First-principles data

r²SCAN+D3(BJ)-ATM gives ZnBa2O2ClBr (#107) an electron band mass of 0.39 m₀.
HLE17 gives Sb2ScAlO6 (#160) an electron band mass of 0.66 m₀.
vdW-DF-cx gives Ba4SbTe2Cl (#139) (remark: doubtful) an electron band mass of 0.32 m₀.
vdW-DF3-opt1 gives Rb4SeTe (#166) an electron band mass of 0.29 m₀.
DFT (PBEsol) predicts that InLiNa2Cl6 (#146) has an electron band mass of 0.77 m₀.
DFT (PBEsol) gives Ag2K3CsSb2 (#6) an electron band mass of 0.30 m₀.
DFT (r2SCAN) gives Cd2ZnBeSe4 (#111) an electron band mass of 0.14 m₀.
DFT (r2SCAN) gives In2CuAgS4 (#121) an electron band mass of 0.08 m₀.
HISS predicts that CoBaAsO6 (#149) has an electron band mass of 3.66 m₀.
MS1 gives MgBa2S2BrCl (#107) an electron band mass of 0.77 m₀.
rev-vdW-DF2 predicts that Sc2InBN4 (R3m) has an electron band mass of 0.36 m₀.
DFT (PBEsol) predicts that TlCaSbBr6 (#149) (remark: doubtful) has an electron band mass of 1.08 m₀.
DFT (PBEsol) gives Be2Mg2STe3 (P-4m2) an electron band mass of 0.29 m₀.
DFT (PBEsol) gives In2CsRbSe4 (#187) an electron band mass of 0.14 m₀.
r²SCAN+D3(BJ) predicts that Bi3AsS3Te3 (#6) has an electron band mass of 0.36 m₀.
r²SCAN+D3(BJ)-ATM predicts that BiAuSr2O6 (#12) (remark: doubtful) has an electron band mass of 0.69 m₀.
PBEsol+U predicts that CdCu2GeSSe3 (#8) has an electron band mass of 0.06 m₀.
optB88-vdW gives Sc2Li2STe3 (#5) an electron band mass of 1.19 m₀.
DFT (PBEsol) predicts that ScBa2AsS2O4 (#139) (remark: doubtful) has an electron band mass of 0.53 m₀.
DFT (PBEsol) gives CdZn3S3Se (Pmm2) an electron band mass of 0.13 m₀.
r²SCAN+D3(BJ) predicts that Li2KSbSe2S2 (#42) has an electron band mass of 0.61 m₀.
DFT (r2SCAN) gives AuK3C4N4 (#161) an electron band mass of 4.08 m₀.
HISS predicts that ZnPb3S3Te (#160) has an electron band mass of 0.47 m₀.
WC gives AuRb5O2Te (#123) an electron band mass of 0.52 m₀.